First-principles data

1. Cs2LiAgThO4 in Cm: r2SCAN+D4 calculated band gap 2.99 eV